First-principles data

Calculations on a neutral vacant Si site (Va_Si) (site 1 of 5) in GeSi5 (space group Cc, #9) (72-atom cell) with r2SCAN meta-GGA (remark: doubtful: a label or description may not fit the structure that was computed) yield an average displacement of first-nearest-neighbor atoms away from the defect site of -0.589 angstrom and a maximum displacement of a host atom from its unrelaxed position of 2.227 angstrom. Calculations on a neutral vacant C site (Va_C) (next to 6 Hf) in ordered Hf1.5Zr0.5CSn (space group P3m1, #156) (32-atom cell) with r2SCAN meta-GGA yield an average displacement of first-nearest-neighbor atoms away from the defect site of 0.061 angstrom and a maximum displacement of a host atom from its unrelaxed position of 0.063 angstrom. With r2SCAN meta-GGA, we obtain for a neutral vacant O site (Va_O) in Y2Sc4Ge3O2 (space group I4/mmm, #139) (33-atom cell) an average displacement of first-nearest-neighbor atoms away from the defect site of 0.028 angstrom and a maximum displacement of a host atom from its unrelaxed position of 0.041 angstrom. With r2SCAN meta-GGA, we obtain for a neutral Mg vacancy in MgSc2Sn (space group P4/mmm) (32-atom cell) an average displacement of first-nearest-neighbor atoms away from the defect site of -0.043 angstrom and a maximum displacement of a host atom from its unrelaxed position of 0.089 angstrom. With r²SCAN+D3(BJ), we obtain for a neutral vacant Se site (Va_Se) (site 1 of 2) in ordered InTe0.5Se0.5 (space group P3m1, #156) (32-atom cell) an average displacement of first-nearest-neighbor atoms away from the defect site of -0.242 angstrom and a maximum displacement of a host atom from its unrelaxed position of 0.242 angstrom. With r2SCAN meta-GGA, we obtain for a neutral Ga-on-P antisite defect (Ga_P) (next to 2 Ga and 2 In) in InGa6P2As5 (space group Cm, #8) (28-atom cell) an average displacement of first-nearest-neighbor atoms away from the defect site of 0.052 angstrom and a maximum displacement of a host atom from its unrelaxed position of 0.127 angstrom. Calculations on a neutral vacant Al site (Va_Al) (next to 1 As and 3 P) in In4Al3P2As5 (space group Cm, #8) (56-atom cell) with r2SCAN meta-GGA yield an average displacement of first-nearest-neighbor atoms away from the defect site of -0.554 angstrom and a maximum displacement of a host atom from its unrelaxed position of 2.214 angstrom. With r2SCAN meta-GGA, we obtain for a neutral La vacancy (site 1 of 2) in SrLaO (space group P-1) (36-atom cell) an average displacement of first-nearest-neighbor atoms away from the defect site of 0.339 angstrom and a maximum displacement of a host atom from its unrelaxed position of 0.374 angstrom. With r2SCAN meta-GGA, we obtain for a neutral vacant Pb site (Va_Pb) (site 1 of 3) in SrPb3Ti4O12 (space group Amm2, #38) (40-atom cell) an average displacement of first-nearest-neighbor atoms away from the defect site of 0.046 angstrom and a maximum displacement of a host atom from its unrelaxed position of 0.495 angstrom. With r2SCAN meta-GGA, we obtain for a neutral vacant Zn site (Va_Zn) (site 4 of 8) in ordered ZnS0.625Se0.375 (space group R3m, #160) (48-atom cell) an average displacement of first-nearest-neighbor atoms away from the defect site of 0.004 angstrom and a maximum displacement of a host atom from its unrelaxed position of 0.120 angstrom. With r2SCAN meta-GGA, we obtain for a neutral vacant Si site (Va_Si) in ZrPtSi (space group P6_3mc, #186) (36-atom cell) an average displacement of first-nearest-neighbor atoms away from the defect site of -0.025 angstrom and a maximum displacement of a host atom from its unrelaxed position of 0.158 angstrom. With DFT (PBEsol), we obtain for a neutral Mn-on-Pt antisite defect (Mn_Pt) (site 3 of 5) in MnPt14Pd (space group P4/mmm, #123) (32-atom cell) an average displacement of first-nearest-neighbor atoms away from the defect site of -0.031 angstrom and a maximum displacement of a host atom from its unrelaxed position of 0.054 angstrom.